First-principles data

PBEsol run on CoLiRbSe2 (I-4m2, no. 119) (remark: not the ground state) finished: ΔE_f = -0.73 eV/atom
HSE06 run on Pb3CdS4 (Imma) (remark: doubtful: it includes the strain energy of another functional's geometry) finished: ΔE_f = -0.55 eV/atom
rVV10 run on NaNCO (Cm, no. 8) finished: ΔE_f = -1.03 eV/atom
r²SCAN run on Ni3Co (I4/mmm, no. 139) finished: ΔE_f = 0.00 eV/atom
r²SCAN run on Hg5MgSeTe5 (P3m1, no. 156) finished: ΔE_f = -0.37 eV/atom
PBEsol run on Sr3RuFe2S9 (P-3m1) finished: ΔE_f = -0.83 eV/atom
rVV10 run on Sn4H6Cl10Ge4 (P-1, no. 2) finished: ΔE_f = -0.47 eV/atom
LDA run on Mo2ScB6 (P6/mmm, no. 191) (remark: doubtful: it includes the strain energy of another functional's geometry) finished: ΔE_f = -0.62 eV/atom
r²SCAN run on Ag3TeSe3Br (R3m) finished: ΔE_f = -0.21 eV/atom
PBEsol run on Pd3Tl2Se4 (Fmmm, no. 69) finished: ΔE_f = -0.34 eV/atom
MACE-MPA-0 (machine-learned potential) run on As2Ir2O7 (Fd-3m, no. 227) finished: ΔE_f = -0.92 eV/atom
HSE06 run on RaAgSF (P4/nmm) finished: ΔE_f = -2.10 eV/atom
MS-PBEl run on Ga3In3PSb5 (Pmm2, no. 25) (remark: doubtful: it includes the strain energy of another functional's geometry) finished: ΔE_f = 0.05 eV/atom
SevenNet-0 (machine-learned potential) run on PbAg7 (Fm-3m, no. 225) finished: ΔE_f = 0.05 eV/atom
optB88-vdW run on Zr3TiC2Pb2 (P3m1) finished: ΔE_f = -0.72 eV/atom
vdW-DF-cx run on WReSeTe3 (P3m1) finished: ΔE_f = 0.04 eV/atom
PBEsol run on HfSi6CGe6 (Cm, no. 8) finished: ΔE_f = 0.18 eV/atom
LDA run on MoWSn2Se8 (P3m1, no. 156) (remark: doubtful: it includes the strain energy of another functional's geometry) finished: ΔE_f = -0.25 eV/atom
LAK run on Bi2AlS4Cl (C2/m) (remark: doubtful: it includes the strain energy of another functional's geometry) finished: ΔE_f = -0.80 eV/atom
TM run on Cu5Ni6Ru (Immm, no. 71) (remark: doubtful: it includes the strain energy of another functional's geometry) finished: ΔE_f = 0.08 eV/atom
r²SCAN run on Ir2Ag3 (R-3m) finished: ΔE_f = 0.29 eV/atom
MACE-MPA-0 (machine-learned potential) run on NbWAu8 (P4/m) finished: ΔE_f = 0.18 eV/atom
r²SCAN run on PtFeBa2O6 (Fm-3m, no. 225) finished: ΔE_f = -1.97 eV/atom
r²SCAN run on GaNbHfC (P-6m2, no. 187) finished: ΔE_f = -0.77 eV/atom